First-principles data

According to PBE, a substitutional Mg impurity at the Al site (MgAl) (site 2 of 2) in rhombohedral In₂Al₂PAs₃ (R3m) (1/8 substitution) has a calculated widest gap in the density of states around E_F of 0.919 eV and a calculated ε(lowest unoccupied) − ε(highest occupied) of 0.000 eV. According to MACE-MPA-0 (machine-learned potential), thortveitite-type manganese pyrovanadate (110) (15.3-Å-thick slab) has a surface energy σ of 0.5 J/m2.